With DFT-r2SCAN, we obtain for Sc on Al's site in InAl7N8 [Cm] (an ordered alloy, on the 2a site with 4 N neighbours at a mean 1.91 Å) a distance from the Sc atom to its nearest neighbour, N (charge +1) of 2.06 Å, a displacement of the Sc atom from the lattice site (charge +1) of 0.06 Å, a distance from the Sc atom to its nearest neighbour, N (charge 0) of 2.05 Å and a displacement of the Sc atom from the lattice site (charge 0) of 0.04 Å.